Computed values

| formula | symmetry | system | functional | remark | result |
|---|---|---|---|---|---|
| BaSn3S4 | Pm, #6 | - | r2SCAN+rVV10 | - | net magnetic moment 0.0 μB per atom |
| K2AgF4 | I4/mmm | - | r2SCAN | - | density 3.56 g/cm³; energy above competing phases 196 meV/atom; cohesive energy 3.27 eV/atom; states at Fermi level 0.41 per eV per atom |
| MnFe2Ge2 | Pmma, #51 | - | r2SCAN | - | volume 14 Å³ per atom |
| Bi3O3(OH)Cl2 | P1 | - | HSE06 | - | calculated band gap 4.0 eV |
| Tl2Ti2O5 | C2/c, #15 | - | r2SCAN+U | - | net magnetic moment 0.0 μB per atom |
| CsLi2(OH)3 | P21/m | - | r2SCAN | - | density 3.22 g/cm³; energy above competing phases -22 meV/atom; cohesive energy 3.74 eV/atom |
| GdPt5 | P6/mmm, #191 | - | PBE | - | shear modulus 74 GPa; Young's modulus 197 GPa |
| LaNd2Ta3O12 | P21 | - | r2SCAN+rVV10 | - | volume 13 Å³ per atom |
| TiVSn | I4mm | double counting: fixed, kelvin: 600 | PBEsol+DMFT at 600 K with a fixed double counting, paramagnetic | - | paramagnet's gap by DMFT 0.0 eV; mass enhancement by DMFT 1.5; electronic heat capacity coefficient γ by DMFT, per formula unit 16.9 mJ/(mol K²); paramagnet's largest lasting local moment along one axis by DMFT 0.7 μB; largest instantaneous local moment along one axis by DMFT 2.08 μB |
| ScNi4Sb | F-43m, #216 | - | r2SCAN | - | net magnetic moment 0.1 μB per atom |
| CsSmCdTe3 | Cmcm, #63 | - | HSE06 | 4f levels left out | calculated band gap 2.2 eV |
| LiH7S4O16 | P-1 | - | r2SCAN+rVV10 | - | net magnetic moment 0.0 μB per atom |
| MnTaWO6 | P42nm, #102 | - | r2SCAN+U | - | density 8.16 g/cm³ |
| HoCuF4 | Cmmm, #65 | - | r2SCAN+rVV10 | - | bulk modulus 110 GPa |
| Li3Ni2Al3O8 | R-3m, #166 | - | r2SCAN | - | volume 8 Å³ per atom |
| Ba4Cu2Hg2O9 | Pmmm | - | r2SCAN | - | largest atomic moment 0.76 μB; magnetisation 0.00 T; size of the spin polarisation at Fermi level 0.0 %; lead of parallel spins over the best other order -12 meV per magnetic atom |
| Sr2NiSi3 | P6/mmm, #191 | - | r2SCAN | - | formation energy -0.6 eV per atom |
| CsRbO | R3m, #160 | - | r2SCAN+rVV10 | - | density 4.41 g/cm³; energy above competing phases 25 meV/atom; cohesive energy 2.62 eV/atom |
| SrSb | Pmmn, #59 | - | r2SCAN | - | density 4.61 g/cm³; energy above competing phases -21 meV/atom; cohesive energy 3.34 eV/atom |
| K2InH2(BH4) | P21/c | - | r2SCANh | - | net magnetic moment 0.0 μB per atom |
| cubic Laves phase ScCo2 | - | spin-restricted | PBE | - | density 6.76 g/cm³; cohesive energy 5.06 eV/atom; states at Fermi level 1.05 per eV per atom |
| V7O8 | Amm2, #38 | - | r2SCAN+U | - | largest atomic moment 2.18 μB; magnetisation 0.00 T; lead of parallel spins over the best other order -219 meV per magnetic atom |
| Tl2LuYTe4 | I-42m | - | r2SCAN+rVV10 | - | density 7.15 g/cm³; energy above competing phases 219 meV/atom; cohesive energy 3.94 eV/atom |
| Fe4Ta2O9 | C2, #5 | - | r2SCAN | - | calculated least direct gap 0.57 eV |
| SnAs2S | Pmn21 | - | r2SCAN+rVV10 | - | formation energy -0.2 eV per atom |
| As6O5Cl8 | P1, #1 | - | r2SCAN+D4 | - | density 3.01 g/cm³; energy above competing phases 30 meV/atom |
| TlGa3 | Pmmn | - | r2SCAN | - | density 7.70 g/cm³; energy above competing phases 66 meV/atom; cohesive energy 2.58 eV/atom; states at Fermi level 0.35 per eV per atom |
| Ta2AlC MAX phase | - | - | r2SCAN | - | volume 14 Å³ per atom |
| MgTiN2 | R-3m, #166 | - | r2SCAN+rVV10 | - | calculated band gap 0.6 eV |
| CuBeP | F-43m, #216 | - | HSE06 | - | calculated least direct gap 2.31 eV |
| MgMnO2(OH)2 | Fdd2, #43 | - | r2SCAN | - | density 3.92 g/cm³; energy above competing phases 33 meV/atom; cohesive energy 4.54 eV/atom |
| KPaF6 | Cmme, #67 | - | r2SCAN+rVV10 | - | formation energy -3.9 eV per atom |